First-principles data

Compound  Symmetry  Theory  Remark  Formation enthalpy [eV/atom]
Sn2GeC5  Imm2  r2SCAN+SOC  -  1.0
Cs2LiYI6  Fm-3m  PET-OMAD-S (machine-learned potential)  -  -1.6
Mg<sub>2</sub>AgO<sub>6</sub>I  R3  r²SCAN  doubtful: two programs disagree under PBEsol  -1.5
In<sub>4</sub>Ga<sub>2</sub>N<sub>3</sub>As<sub>3</sub>  P3m1  TM  doubtful: it includes the strain energy of another functional's geometry  0.1
Hf<sub>5</sub>Au  C2/m  r²SCAN  -  -0.1
PbHg4Se5  I-4m2  HSE  -  -0.3
Ti3NbMn4  Fmmm  HSE  doubtful: it includes the strain energy of another functional's geometry  0.6
Ti<sub>2</sub>SiC MAX phase  -  vdW-DF3-opt1  -  -0.9
Cd<sub>2</sub>Sn<sub>2</sub>STe<sub>3</sub>  P4mm  GGA-PBEsol  -  -0.3
LuGa3C3  Cc  GGA-PBEsol  -  0.3
GeSn<sub>6</sub>C  R3m  HSE  doubtful: it includes the strain energy of another functional's geometry  0.6
CISb  Pmmn  rev-vdW-DF2  -  1.3